Simulation summary

At the r²SCAN level, the (011) surface of TiW3 (Immm) shows an E_surf of 3.33 J/m^2.
At the r²SCAN+rVV10 level, Be4PoSe3 (Pmn21, no. 31) shows a density ρ of 5.29 g/cm³, a ΔE vs. competing phases of 65 meV/atom and a cohesive energy of the solid of 3.93 eV/atom.
According to r²SCAN, Al14Ca13 (C2/m, no. 12) has a shear modulus of elasticity of 29 GPa and an E-modulus of 71 GPa.
According to r²SCAN+rVV10, B2BaS (P4/nmm, no. 129) has a density ρ of 4.16 g/cm³, a ΔE vs. competing phases of 35 meV/atom and a cohesive energy of the solid of 5.70 eV/atom.
According to r²SCAN, a neutral V vacancy in Ba6V12O35(O2) (P1) (V-rich) has a ΔEf of 9.91 eV.
According to HSE06, F11NTa2Zn2 (Cmmm, no. 65) has a cell volume per atom of 15.8 Å³ per atom.
At the r²SCAN level, LiScAg2 (Fm-3m) shows a ΔHf of -0.17 eV/atom.
According to r²SCAN+rVV10, B4W (R-3m, no. 166) has a ΔHf of -0.19 eV/atom.
According to HSE06, Al2F2O5Sr3 (I4/mmm, no. 139) has a computed band gap of 5.04 eV.
At the r²SCAN+rVV10 level, the (11-20) Te4Tl4Zr surface (R-3, no. 148) shows an E_surf of 0.26 J/m^2.
According to r²SCAN+rVV10, Au3Cs2 (Cmce, no. 64) has a density ρ of 9.22 g/cm³, a cohesive energy of the solid of 2.89 eV/atom and a density of states at the Fermi level of 0.33 per eV per atom.
According to r²SCAN, Sc2O2(SeO3) (P21/c) has a density ρ of 3.84 g/cm³, a ΔE vs. competing phases of -14 meV/atom and a cohesive energy of the solid of 5.85 eV/atom.
At the r²SCAN level, BaLa2O4 (Cmcm, no. 63) shows a ΔHf of -3.41 eV/atom.
At the HSE06 level, TiSnMoO7 (P21/c) shows a computed band gap of 2.78 eV.
At the PBEsol level, AuCdMg (F-43m, no. 216) shows a shear modulus of elasticity of 8 GPa and an E-modulus of 24 GPa.
According to r²SCAN, S3Se5TlV4 (Cm, no. 8) (remark: the magnetic order is undecided) has a maximum local magnetic moment of 1.41 μ_B, a Js of 0.18 T, an absolute DOS spin polarization at EF of 52 % and an energy gain of the FM state over the most stable alternative spin configuration of 0.0 meV per magnetic atom.